Simulation summary

crystal & symmetry & system & functional & atomic volume [Å^3/atom] \\
\hline
PbGe$_{3}$ & P$\bar{4}$m2, no. 115 & -0.5% equibiaxial strain in (110) & BLYP & 30.9 \\
Y3AuZn2Al3 & P-62m & - & PBEsol & 19.8 \\